First-principles data

[DFT-PBE] strontium cerium oxide [P3m1], -3% equibiaxial strain in (0001): lowest Γ-point phonon frequency excluding acoustic modes (imaginary reported as negative) = 107.5 1/cm, average high-frequency dielectric constant = 5.606, directionally averaged long-wavelength refractive index = 2.368, signed birefringence (nε − nω) = -0.202
[MACE-MPA-0 (machine-learned potential)] platinum diphosphide [C2/c], using the NiP2 cell parameters: lowest Γ-point phonon frequency excluding acoustic modes (imaginary reported as negative) = 94.19 1/cm